Computed values

| crystal | symmetry | system | measured | method | remark | result |
|---|---|---|---|---|---|---|
| Ga₂In₃P₄Sb | Cm | (010) facet, thickness t = 8.2 Å | - | HISS | - | calculated bandgap 2.06 eV |
| BiGa₃Pt₄Sr₂ | C222 | Sn_Ga (4-fold site), 1 out of 9 | - | r²SCAN | - | substitution energy 0.13 eV |
| SnSrO₃ | Imma | - | SnSrO3 (Pnma): band gap 4.0 eV (approximate value) | HSE06 | - | calculated largest spacing between adjacent energy levels near the Fermi level 3.483 eV; calculated gap between the highest occupied and lowest unoccupied levels 3.483 eV |
| AlGaAsSb | Pmc2₁ | - | - | PBEsol | without LO-TO splitting | highest phonon wavenumber at q = 0 (without LO–TO splitting) 349 cm-1 |
| AsSeS | P1 | V_As (q = 0) (site 2 of 2), 36-atom simulation cell, with respect to the elemental phases | - | HSE06+D3(BJ) | doubtful: it includes the strain energy of another functional's geometry | formation energy E_f 1.48 eV |
| Hf6ZrN7 | C2/m | neutral H interstitial, 42-atom cell, from the pure elements | - | PET-MAD-S 1.6 (machine-learned potential) | - | formation energy E_f 1.18 eV |
| Co6Pd | R-3m | - | - | PBEsol+DMFT | - | maximum long-time d-shell magnetic moment in the paramagnetic phase 0.980 μB; largest instantaneous d-shell magnetic moment 1.681 μB; quasiparticle mass renormalization 2.333 |
| Cs3MnH5 | I4/mcm | neutral Li interstitial, 36-atom cell, from the pure elements | - | HSE06 | doubtful: it includes the strain energy of another functional's geometry | formation energy E_f 0.91 eV |
| corundum-type Ti2O3 | R-3c | Sn substituting for Ti, 1 in 16 | - | r²SCAN | - | length of lattice vector a 5.158 Å; unit cell dimension c 13.75 Å; mean dopant–neighbour distance over the 6 closest atoms 2.297 Å; ΔV/V (per-atom volumes) 2.368 % |
| SnGeSi₈ | Cm | - | - | PBEsol | - | formation energy 0.05 eV/atom |
| Ga₃Co₂ | P-3m1 | Gaᵢ (q = 0), Ga-rich case, periodic cell with 30 atoms | - | TM | doubtful: it includes the strain energy of another functional's geometry | formation energy E_f -0.41 eV |
| Pt₆YB₂ | P6/mmm | V_B (q = 0), cell size N_atoms = 54 | - | HSE06 | - | N(E) within ~0.4 eV of E_F 0.273 states/eV per atom |
| AlGa₅N₅As | P3 | V_Ga (q = 0) (site 3 of 3), cell size N_atoms = 36 | - | r²SCAN | - | total magnetization of the cell 3 μB; largest atomic spin magnetic moment 0.539 μB |
| D019 InTi₃ | P6₃/mmc | - | - | vdW-DF | - | N(E) within ~0.4 eV of E_F 1.274 states/eV per atom |
| Ni₃PtSi₂ | P4mm | - | - | r2SCAN+SOC | - | N(E) within ~0.4 eV of E_F 0.232 states/eV per atom |
| Sn₅InNi₁₀ | Immm | - | - | PET-OMat-S (machine-learned potential) | - | G_Hill 32.47 GPa; modulus of elasticity (Hill average) 90.12 GPa; max. Γ phonon freq. (computed cell) 255.6 cm-1; ν_H 0.388; polycrystalline P-wave velocity 4.364 km s⁻¹; transverse acoustic velocity v_T in polycrystalline form 1.868 km s⁻¹ |
| GaIn₃P₂Sb₂ | R3m | Zn_Ga, 1 out of 4 | - | r²SCAN | - | N(E) within ~0.4 eV of E_F 0.120 states/eV per atom |
| HfTi3Pd2 | P4mm | (110) surface, 8.8 Å film | - | PBEsol | - | N(E) within ~0.2 eV of E_F 1.284 states/eV per atom |
| BiAgCuF₈ | Cm | - | - | SCAN+rVV10 | - | largest atomic spin magnetic moment 0.803 μB |
| Ga₃In₄N₇ | I-4m2 | C_N (site 1 of 4), C doping level: 7.14% | - | HSE06 | - | calculated largest spacing between adjacent energy levels near the Fermi level 0.331 eV; calculated gap between the highest occupied and lowest unoccupied levels 0.000 eV |
| Pt₂S₃Se | - | ultrathin sheet | - | WC | - | calculated largest spacing between adjacent energy levels near the Fermi level 1.565 eV; calculated gap between the highest occupied and lowest unoccupied levels 1.565 eV |
| NbTe₄ | C2/c | Pb_Nb, 1 out of 6 | - | PBEsol | - | mean dopant–neighbour distance over the 8 closest atoms 3.254 Å; ΔV/V (per-atom volumes) 4.898 % |
| Mn₈P₂Sb₅As | Cm | - | - | PBEsol | - | N(E) within ~0.4 eV of E_F 0.670 states/eV per atom; near-E_F spin polarization -33.22 %; largest atomic spin magnetic moment 2.207 μB; energy of mixing ΔE_mix (reference states: Mn₄PAs₃ and Mn₄PSb₃, both in space group Pm) 27.64 meV atom⁻¹ |
| Mo₄Sc₃ | I4/mmm | - | - | BEEF-vdW | - | N(E) within ~0.2 eV of E_F 0.991 states/eV per atom |